B4C4EuTh (P4/m, #83) was studied in DFT (r2SCAN), where its maximum local moment m_max equals 6.65 Bohr magnetons, its μ_0M equals 0.00 T, its Fermi-level spin polarization magnitude equals 0.0 % and its lowest energy among non-FM spin configurations, referenced to FM equals -7 meV per magnetic atom. BrErF2 (P4_2/mnm, #136) was studied in DFT (r2SCAN), where its mean atomic volume equals 22 Å^3/atom. Within DFT (r2SCAN), Bi2Cl9 (R-3, #148) is found to have a mean atomic volume of 40 Å^3/atom. Within DFT (r2SCAN), V2InC (P63/mmc) is found to have a calculated density of 7.17 g cm⁻³, an energy relative to competing phases of -15 meV/atom, an E_coh of 5.28 eV atom⁻¹ and a DOS at the Fermi level of 0.60 per eV per atom. Within r2SCAN+U, with Eu²⁺ and U = 5 eV, C2EuO6Sr (P3m1, #156) is found to have a bottom of the unoccupied 4f states (r2SCAN+U) of 12.7 eV and an energy position of the topmost occupied 4f state from r²SCAN+U of 1.8 eV. iron(II) sulfide (C2, #5) was studied in r2SCAN+rVV10, where its E_f equals -0.5 eV atom⁻¹. When FeS (α, P-62c) is measured, the formation enthalpy is -95.06 kJ/mol, or -0.4926 eV/atom (298.15 K). GaLaSi (I4_1md, #109) was studied in DFT (PBE), where its mean atomic volume equals 23 Å^3/atom. Si3B18As8S (P321) was studied in r2SCAN+rVV10, where its calculated VBM–CBM gap equals 0.9 eV.